Calculated properties

At the r2SCAN meta-GGA level, a neutral O vacancy in Ba2FeWO8 (I-4) shows a vacancy-induced change in total magnetic moment of 0.00 μ_B.